DFT results

| crystal | symmetry | theory | result |
|---|---|---|---|
| BaPbMn2O6 | P63mc | r2SCAN | calculated density 7.38 g/cm³; cohesive energy E_c 4.97 eV per atom |
| MnRhGa | P63/mmc | r2SCAN | computed energy band gap 0.00 eV |